{"formula": "Ba2TeI2", "sg": "P-3m1", "xc": "r2SCAN+rVV10", "layer electron affinity [eV]": 3.53, "layer thickness between outermost nuclei [Å]": 7.71, "layer strain when freed [%]": -1.0, "layer spacing in the crystal [Å]": 10.63, "shortest contact between layers [Å]": 4.25}
{"formula": "HfS3", "sg": "P21/m", "xc": "r2SCAN+rVV10", "layer electron affinity [eV]": 4.78, "layer thickness between outermost nuclei [Å]": 5.87, "layer strain when freed [%]": 0.0, "layer spacing in the crystal [Å]": 8.91, "shortest contact between layers [Å]": 3.63}
{"formula": "NiSb2F12", "sg": "P-1, No. 2", "xc": "r2SCAN+U+rVV10", "layer electron affinity [eV]": 5.64, "layer thickness between outermost nuclei [Å]": 7.29, "layer spacing in the crystal [Å]": 8.10, "shortest contact between layers [Å]": 2.81}
{"formula": "HfP2S6", "sg": "R3, No. 146", "xc": "r2SCAN+rVV10", "layer electron affinity [eV]": 4.29, "layer thickness between outermost nuclei [Å]": 3.30, "layer strain when freed [%]": 0.3, "layer spacing in the crystal [Å]": 6.46, "shortest contact between layers [Å]": 3.72}
{"formula": "Ba3Te2", "sg": "R-3m, No. 166", "xc": "r2SCAN+rVV10", "layer electron affinity [eV]": 2.59, "layer thickness between outermost nuclei [Å]": 8.14, "layer strain when freed [%]": -0.8, "layer spacing in the crystal [Å]": 12.18, "shortest contact between layers [Å]": 4.89}
{"formula": "TaHS2", "sg": "R3m, No. 160", "xc": "r2SCAN+rVV10", "layer electron affinity [eV]": 4.09, "layer thickness between outermost nuclei [Å]": 3.25, "layer strain when freed [%]": 0.0, "layer spacing in the crystal [Å]": 6.33, "shortest contact between layers [Å]": 3.63}
{"formula": "Ga2Te3", "sg": "P21/c, No. 14", "xc": "r2SCAN+rVV10", "layer electron affinity [eV]": 3.57, "layer thickness between outermost nuclei [Å]": 4.58, "layer spacing in the crystal [Å]": 7.14, "shortest contact between layers [Å]": 4.00}
{"formula": "Ge3As2Te6", "sg": "R-3m, No. 166", "xc": "r2SCAN+rVV10", "layer electron affinity [eV]": 4.27, "layer thickness between outermost nuclei [Å]": 17.21, "layer strain when freed [%]": -0.3, "layer spacing in the crystal [Å]": 20.18, "shortest contact between layers [Å]": 3.84}
{"formula": "MnPtSe4", "sg": "P2/m, No. 10", "xc": "r2SCAN+rVV10", "layer electron affinity [eV]": 4.86, "layer thickness between outermost nuclei [Å]": 2.76, "layer spacing in the crystal [Å]": 5.65, "shortest contact between layers [Å]": 3.56}
{"formula": "CdVI4", "sg": "C2/m, No. 12", "xc": "r2SCAN+U+rVV10", "layer electron affinity [eV]": 3.80, "layer thickness between outermost nuclei [Å]": 3.37, "layer strain when freed [%]": 0.0, "layer spacing in the crystal [Å]": 6.81, "shortest contact between layers [Å]": 4.17}
{"formula": "TaRhTe2", "sg": "P21/c, No. 14", "xc": "r2SCAN+rVV10", "layer electron affinity [eV]": 4.60, "layer thickness between outermost nuclei [Å]": 4.83, "layer spacing in the crystal [Å]": 7.56, "shortest contact between layers [Å]": 3.90}
{"formula": "Mn2IBr3", "sg": "P-3m1, No. 164", "xc": "r2SCAN+U+rVV10", "layer electron affinity [eV]": 3.35, "layer net moment [μB per formula unit]": 10, "layer thickness between outermost nuclei [Å]": 3.58, "layer strain when freed [%]": 0.0, "layer spacing in the crystal [Å]": 6.49, "shortest contact between layers [Å]": 3.96}
{"formula": "CdI2", "sg": "P3m1, No. 156", "xc": "r2SCAN+rVV10", "layer electron affinity [eV]": 3.73, "layer thickness between outermost nuclei [Å]": 3.44, "layer strain when freed [%]": 0.0, "layer spacing in the crystal [Å]": 6.89, "shortest contact between layers [Å]": 4.24}
{"formula": "Bi2MgS4", "sg": "R-3m", "xc": "r2SCAN+rVV10", "layer electron affinity [eV]": 4.59, "layer thickness between outermost nuclei [Å]": 9.62, "layer strain when freed [%]": 0.0, "layer spacing in the crystal [Å]": 12.47, "shortest contact between layers [Å]": 3.65}
{"formula": "Tl2MnI2Br2", "sg": "C2/m", "xc": "r2SCAN+U+rVV10", "layer electron affinity [eV]": 2.49, "layer thickness between outermost nuclei [Å]": 4.25, "layer spacing in the crystal [Å]": 7.09, "shortest contact between layers [Å]": 3.67}
{"formula": "ZrNI", "sg": "R-3m", "xc": "r2SCAN+rVV10", "layer electron affinity [eV]": 4.43, "layer thickness between outermost nuclei [Å]": 6.95, "layer strain when freed [%]": 0.0, "layer spacing in the crystal [Å]": 10.52, "shortest contact between layers [Å]": 4.17}
{"formula": "CrUSe4", "sg": "P2/m, No. 10", "xc": "r2SCAN+rVV10", "layer electron affinity [eV]": 5.44, "layer net moment [μB per formula unit]": 4, "layer thickness between outermost nuclei [Å]": 3.14, "layer strain when freed [%]": 0.0, "layer spacing in the crystal [Å]": 6.14, "shortest contact between layers [Å]": 3.75}
{"formula": "SnS2", "sg": "R-3m, No. 166", "xc": "r2SCAN+rVV10", "layer electron affinity [eV]": 5.17, "layer thickness between outermost nuclei [Å]": 2.93, "layer strain when freed [%]": -0.2, "layer spacing in the crystal [Å]": 5.97, "shortest contact between layers [Å]": 3.69}
{"formula": "GeTa2Te4", "sg": "P21/c", "xc": "r2SCAN+rVV10", "layer electron affinity [eV]": 4.24, "layer thickness between outermost nuclei [Å]": 3.79, "layer spacing in the crystal [Å]": 7.21, "shortest contact between layers [Å]": 3.89}
{"formula": "VS2", "sg": "Fmm2, No. 42", "xc": "r2SCAN+rVV10", "layer electron affinity [eV]": 5.82, "layer net moment [μB per formula unit]": 1, "layer thickness between outermost nuclei [Å]": 2.96, "layer spacing in the crystal [Å]": 6.15, "shortest contact between layers [Å]": 3.57}
{"formula": "HfS2I2", "sg": "C2/m", "xc": "r2SCAN+rVV10", "layer electron affinity [eV]": 4.28, "layer thickness between outermost nuclei [Å]": 3.98, "layer strain when freed [%]": 0.0, "layer spacing in the crystal [Å]": 6.99, "shortest contact between layers [Å]": 4.06}
{"formula": "ZrS2", "sg": "R-3m, No. 166", "xc": "r2SCAN+rVV10", "layer electron affinity [eV]": 5.26, "layer thickness between outermost nuclei [Å]": 2.88, "layer strain when freed [%]": 0.0, "layer spacing in the crystal [Å]": 5.99, "shortest contact between layers [Å]": 3.77}
{"formula": "Bi2WO4(TeO3)2", "sg": "C2/c, No. 15", "xc": "r2SCAN+rVV10", "layer electron affinity [eV]": 2.67, "layer thickness between outermost nuclei [Å]": 5.34, "layer spacing in the crystal [Å]": 6.24, "shortest contact between layers [Å]": 2.75}
{"formula": "Ni2MnBr6", "sg": "C2/m, No. 12", "xc": "r2SCAN+U+rVV10", "layer electron affinity [eV]": 4.51, "layer net moment [μB per formula unit]": 1, "layer thickness between outermost nuclei [Å]": 3.02, "layer strain when freed [%]": 0.0, "layer spacing in the crystal [Å]": 6.19, "shortest contact between layers [Å]": 3.80}